alpha-tungsten, +1% uniaxial strain along [111]
functional: TM
theoretical band gap: 0.00 eV
observed: unstrained W (Im-3m): band gap 0 eV (a metal, no gap)

GaRb$_2$H$_5$ [I4mm, no. 107], on the lattice of Rb2AuH5
functional: GGA-PBEsol
lowest optical phonon at the zone centre (negative if imaginary): -474.0 cm⁻¹

ZnTi$_2$Ge$_3$ [Amm2, no. 38]
functional: PET-OMAD-S (machine-learned potential)
volume: 15.3 Å³/atom

Mo$_2$TiTaP$_4$ [Amm2, no. 38]
functional: PET-OMat-S (machine-learned potential)
lowest optical phonon at the zone centre (negative if imaginary): 131.4 cm⁻¹

Pt$_2$Co [C2/m, no. 12]
functional: HSE
volume: 14.5 Å³/atom

ordered CuAlSe$_{0.5}$S$_{1.5}$ [C2, no. 5]
functional: HSE
mean distance from Se to its 4 nearest neighbours: 2.417 Å
mean distance from S to its 4 nearest neighbours: 2.302 Å

LaYAuZn [F-43m]
functional: mBEEF
formation energy: -0.66 eV/atom

ordered Sn$_{0.5}$Ge$_{0.4}$Si$_{0.1}$ [I$\bar{4}$, no. 82]
functional: r²SCAN
formation energy: 0.05 eV/atom

GaGeIO$_6$ [P312, no. 149]
functional: r2SCAN+rVV10
electron effective mass: 0.82 m_e

ScHf4Ti [Amm2], +1.2% biaxial strain in the (100) plane
functional: GGA-PBEsol
lowest optical phonon at the zone centre (negative if imaginary): 89.01 cm⁻¹

NiB4 [R-3m]
functional: HSE
theoretical band gap: 0.00 eV

KNaS [P4/nmm]
functional: GGA-PBEsol
hole mass (harmonic mean over directions): 2.593 m_e
shear modulus (Hill average): 12.71 GPa
Young's modulus (Hill average): 32.38 GPa
Poisson's ratio (Hill average): 0.274
longitudinal speed of sound in a polycrystal: 4.641 km/s

PbCdAg$_2$Te$_4$ [I$\bar{4}$2m, no. 121]
functional: TM
formation energy: -0.02 eV/atom

SrAu2Zn [R-3m], on the lattice of SrRh2Zn
functional: GGA-PBEsol
lowest optical phonon at the zone centre (negative if imaginary): 72.36 cm⁻¹
resistivity from phonons at 300 K (in the basal plane): 8.489 μΩ cm
resistivity from phonons at 300 K (along c): 33.56 μΩ cm
electron-phonon coupling constant λ: 0.368
electrons' mean free path at 300 K: 11.67 nm

KHF$_2$ (potassium hydrogen difluoride) [R$\bar{3}$m, no. 166]
functional: HSE
theoretical smallest direct gap: 8.737 eV

ordered Zr$_{0.75}$Ti$_{0.25}$F$_2$ [R3m, no. 160]
functional: r2SCAN+D3(BJ)
hole mass (harmonic mean over directions): 1.178 m_e
highest zone-centre vibration of the computed cell: 491.2 cm⁻¹
energy of mixing from TiF2 and ZrF2 in the R3m structure: 14.30 meV/atom